{"compound": "cubic titanium(II) chloride", "space_group": "Fm-3m, cubic", "method": "PW91", "largest on-site spin moment [Bohr magnetons]": 1.462}